[r2SCAN+D3(BJ)] ordered SnS0.2Se1.6Te0.2 (P3m1, No. 156), in the unit cell of Pt5SSe8Te: mean distance to the nearest neighbour = 2.643 Å, mean distance from the Sn site to its 6 nearest neighbours = 2.651 Å
[GGA-PBEsol] HfZr4Hg (P4/mmm), on the lattice of HfZr4Zn: mean distance to the nearest neighbour = 3.037 Å, mean distance from the Hg site to its 12 nearest neighbours = 3.061 Å